compound  space group  system  functional  result
tetragonal Ru2BaSiP  I4mm, tetragonal  -3% uniaxial deformation along [001], cell otherwise fixed  CHGNet 0.3.0 (machine-learned potential)  energy difference ΔE with respect to the unstrained lattice 3.680 meV atom⁻¹; uniaxial stress (+ tensile, − compressive) -1.936 GPa
Fe4PtNi  P6/mmm  -2% biaxial strain in the (0001) plane  EAM (force field)  energy difference ΔE with respect to the unstrained lattice 13.92 meV atom⁻¹; mean in-plane stress σ∥ (positive = tensile) -10.32 GPa
ZrCr6Ge6  P6/mmm  -0.75% uniaxial strain along [0001]  PET-OMat-S (machine-learned potential)  energy difference ΔE with respect to the unstrained lattice 0.752 meV atom⁻¹; uniaxial stress (+ tensile, − compressive) -2.345 GPa
cubic ZnO2  -  +1.5% uniaxial strain parallel to [111]  r2SCAN  energy difference ΔE with respect to the unstrained lattice 1.245 meV atom⁻¹; uniaxial stress (+ tensile, − compressive) 2.837 GPa